According to r2SCAN, diffusion of H along the fcc Cu Σ5 (210)[001] symmetric tilt GB (remark: this method missed its lab check) has a ΔE_sub of H relative to the most stable H state there of 0.27 eV and an energy penalty for interstitial occupancy by H relative to its most stable state there of 0.00 eV.